{"compound": "K3Sb2Cl9", "space_group": "P321", "method": "PBE0@PBE", "calculated Eg^dir [eV]": 4.038}
{"compound": "rock salt SrTe", "system": "(111)-plane biaxial strain: -1.2%", "method": "CHGNet 0.3.0 (machine-learned potential)", "atomic volume [Å³ per atom]": 37.3}